{"compound": "hydroxyl-covered (-111) face of monoclinic-phase HfO2 with 2.3 singly coordinated and 2.3 bridging OH species per nm²", "system": "reaction O-[C3H9Si]* + Ru(EtCp)2 → O-Ru(EtCp)* + [C3H9Si]EtCp (Ru(EtCp)2 = bis(ethylcyclopentadienyl)ruthenium) at a full inhibitor layer of (dimethylamino)trimethylsilane (bound by SiMe3(NMe2) + H* → SiC3H9* + C2H7N; 3.1 per nm²), surface cell area 1.31 nm², p = 10 Pa", "method": "transition-state theory on ωB97M-V//r²SCAN+rVV10", "remark": "not checked against measurements; crowded by its periodic images; from a constrained structure, not a true saddle; the final products' energy is unknown; with estimated vibrations", "log10 of the site-normalized net reaction rate in s⁻¹ at 150 °C, with competing channels neglected": -65.4, "log10 of the site-normalized net reaction rate in s⁻¹ at 250 °C, with competing channels neglected": -53.2, "log10 of the site-normalized net reaction rate in s⁻¹ at 350 °C, with competing channels neglected": -44.8}
{"compound": "clean Cu(111)", "system": "reaction RuCpEt(CO)2 → Ru(C5H5)Et(CO)* + CO* (RuCpEt(CO)2 = dicarbonyl(cyclopentadienyl)(ethyl)ruthenium) at a full inhibitor layer of aniline (bound by aniline → C6H6N* + ½ H2; 5.4 per nm²), surface cell area 1.48 nm², p = 10 Pa", "method": "transition-state theory on r²SCAN+rVV10", "remark": "not checked against measurements; a structure isn't fully relaxed; a surface atom is drawn up, over an unknown barrier; from a constrained structure, not a true saddle; its electronic state is in doubt; the final products' energy is unknown; with estimated vibrations", "log10 of the site-normalized net reaction rate in s⁻¹ at 150 °C, with competing channels neglected": -33.1, "log10 of the site-normalized net reaction rate in s⁻¹ at 250 °C, with competing channels neglected": -27.2, "log10 of the site-normalized net reaction rate in s⁻¹ at 350 °C, with competing channels neglected": -23.1}
{"compound": "model ruthenium native oxide, disordered RuO2 on Ru(0001), OH density 3.8 per nm²", "system": "reaction O-H* + HfCp2Cl2 → O-Hf(C5H5)2Cl* + HCl (HfCp2Cl2 = dichlorobis(cyclopentadienyl)hafnium), surface cell area 1.57 nm², p = 10 Pa", "method": "transition-state theory on optB88-vdW//r²SCAN+rVV10", "remark": "r2SCAN+rVV10 missed its lab check on sticking probabilities; a lower path may exist; includes a rearrangement of the surface; its electronic state is in doubt; one patch of a glass that a learned potential made", "log10 of the site-normalized net reaction rate in s⁻¹ at 150 °C, with competing channels neglected": 4.1, "log10 of the site-normalized net reaction rate in s⁻¹ at 250 °C, with competing channels neglected": 4.1, "log10 of the site-normalized net reaction rate in s⁻¹ at 350 °C, with competing channels neglected": 4.0, "log10 of the site-normalized net reaction rate in s⁻¹ at 450 °C, with competing channels neglected": 3.9}
{"compound": "amorphous SiO2 film surface with an areal OH density of 4.1/nm²", "system": "reaction O-H* + HfCp(NMe2)3 → O-Hf(C5H5)(NMe2)2* + HNMe2 (HfCp(NMe2)3 = (cyclopentadienyl)tris(dimethylamido)hafnium) at a full inhibitor layer of (dimethylamino)dimethyl(octyl)silane (bound by SiMe2(nOct)(NMe2) + H* → SiC10H23* + C2H7N; 2.8 per nm²), less one molecule per cell,, surface cell area 1.45 nm², p = 10 Pa", "method": "transition-state theory on HSE06-D3(BJ)//r²SCAN+rVV10", "remark": "not checked against measurements; an unconfirmed saddle; one patch of a glass that a learned potential made; the reference layer relaxed to a lower form; the separated products may be too high; the slab has a lower form; with estimated vibrations", "log10 of the site-normalized net reaction rate in s⁻¹ at 150 °C, with competing channels neglected": -9.8, "log10 of the site-normalized net reaction rate in s⁻¹ at 250 °C, with competing channels neglected": -9.1, "log10 of the site-normalized net reaction rate in s⁻¹ at 350 °C, with competing channels neglected": -8.6}